DD-RSH-CAM run on alpha-gallia in R-3c, #167, Cr interstitial (Cr_i) (remark: this charge state isn't settled) finished: dNN(Cr–O) at q = +6 = 1.86 Å, dNN(Cr–O) at q = +4 = 1.76 Å, dNN(Cr–O) at q = +3 = 1.95 Å, dNN(Cr–O) at q = +2 = 2.02 Å